| Formula | Case | Functional | Remark | Result |
|---|---|---|---|---|
| clean TiN(100) | ordered monolayer of the sulfonic acid C6H6O3S (R-SO3H → RSO3* + ½ H2, R = phenyl), surface density 4.48 molecules per nm², 2 in each cell | r²SCAN+rVV10 on rev-vdW-DF2 geometries | this kind of calculation missed its lab check; such changes were mostly too negative | WF shift vs. uncoated substrate 0.49 eV |
| bare GaN(10-10) | ordered monolayer of the phosphonic acid C10H6F17O3P (R-PO(OH)2 → RPO3H* + H*, R = 1H,1H,2H,2H-perfluorodecyl, H* on a surface anion), 3.04 molecules per nm², 1 per cell | rev-vdW-DF2 | this kind of calculation missed its lab check; such changes were mostly too negative; protons moved, so the layer isn't quite the equation's product | surface-dipole contribution to the work function change on coating (vacuum-level step, no band bending) 2.31 eV |
| α-quartz SiO2(10-10) with 7.6 vicinal silanols per nm² | ordered monolayer of the aminosilane C22H49NSi (O-H* + R-SiMe2(NMe2) → O-SiMe2R* + HNMe2, R = octadecyl), surface density 2.55 molecules per nm², 2 in each cell | rev-vdW-DF2 | this kind of calculation missed its lab check; such changes were mostly too negative | surface-dipole contribution to the work function change on coating (vacuum-level step, no band bending) -1.18 eV |
| clean AlN(10-10) | ordered monolayer of the alcohol C18H38O (R-OH → RO* + H*, R = octadecyl, H* on a surface anion), surface density 2.59 molecules per nm², 2 in each cell | optB88-vdW on rev-vdW-DF2 geometries | this kind of calculation missed its lab check; such changes were mostly too negative | surface-dipole contribution to the work function change on coating (vacuum-level step, no band bending) -0.25 eV |